{"compound": "Ag3Al4", "space_group": "R-3m", "system": "(0001) surface, 15.2 Å film", "method": "r2SCAN", "density of states N(E) averaged over approximately EF ± 0.2 eV [states/eV per atom]": 0.362}
{"compound": "GeO2", "space_group": "Pna21", "system": "neutral native oxygen interstitial, supercell size: 24 atoms, chemical potential limit: O-rich", "method": "r2SCAN", "formation enthalpy [eV]": 1.91}
{"compound": "Ca3Ir2Zn3", "space_group": "Cmcm", "method": "HSE06", "remark": "doubtful: it includes the strain energy of another functional's geometry", "ΔHf [eV atom⁻¹]": -0.37}
{"compound": "In3P2Sb", "space_group": "Cm", "system": "Zn substituting for In (site 6 of 6), 1 in 18", "method": "SevenNet-0 (machine-learned potential)", "ΔE_sub [eV]": -0.30}
{"compound": "Sc4ZrRh5", "space_group": "P4/mmm", "system": "(110) facet, 9.1 Å slab", "method": "optB88-vdW", "remark": "doubtful: it includes the strain energy of another functional's geometry", "surface formation energy [J/m²]": 1.76}
{"compound": "HfZrNb2Sn2", "space_group": "I4mm", "method": "HSE06", "density of states N(E) averaged over approximately EF ± 0.4 eV [states/eV per atom]": 0.434}
{"compound": "Pb2SnS2Se", "space_group": "P-3m1", "system": "Sb substituting for Se, 1 in 4", "method": "PBEsol", "computed occupied-unoccupied gap [eV]": 0.000}
{"compound": "Nb6SeS3", "space_group": "Amm2", "method": "r2SCAN+D3(BJ)", "ΔHf [eV atom⁻¹]": -0.87}
{"compound": "WSTe", "system": "freestanding sheet", "method": "LDA", "E_vac − E_CBM [eV]": 4.08}
{"compound": "RuIr2Co2", "space_group": "P-3m1", "system": "(10-10) facet, 4.6 Å slab", "method": "PBEsol+SOC", "vacuum work function [eV]": 4.81}
{"compound": "Cu4Al4S4TeSe3", "space_group": "Pm", "method": "HSE06", "V/N [Å³ per atom]": 20.9}
{"compound": "Mo3Re2S10", "space_group": "Cm", "method": "HSE06+D3(BJ)", "remark": "doubtful: it includes the strain energy of another functional's geometry", "ΔHf [eV atom⁻¹]": -0.82}
{"compound": "CsKSeF6", "space_group": "P312", "system": "neutral K interstitial, 27-atom cell, from the pure elements", "method": "MS-PBEl", "remark": "doubtful: it includes the strain energy of another functional's geometry", "formation enthalpy [eV]": 0.00}
{"compound": "RbGaPH", "space_group": "P3m1", "system": "neutral rubidium vacancy, 36-atom supercell, elemental reference states", "method": "HSE06", "remark": "doubtful: it includes the strain energy of another functional's geometry", "formation enthalpy [eV]": 2.44}
{"compound": "NbSnS2Se2", "space_group": "P-3m1", "system": "indium-for-tin substitution, 1 of 4 replaced", "method": "r2SCAN", "remark": "doubtful: it includes the strain energy of another functional's geometry", "ΔE_sub [eV]": -0.05}
{"compound": "V9W", "space_group": "P21/m", "method": "PBEsol", "V/N [Å³ per atom]": 13.2}